First-principles data

According to PBEsol, the (100) face of orthorhombic potassium monophosphide (KP) [P212121] (12.0 Å film) has an electron affinity (EA) of 2.47 eV.
According to HSE06, the (010) surface of Al2MnWO8 [Cmmm] (9.7 Å film) has an electron affinity (EA) of 6.18 eV.
At the HSE06 level, the (11-20) face of rhombohedral LaTlSSe [R3m] (6.4 Å film) shows an electron affinity (EA) of 2.58 eV.
According to HSE06, a 2D sheet of monoclinic Pt2SSe2Te [P21] (2 layers) (remark: doubtful) has an electron affinity (EA) of 4.30 eV.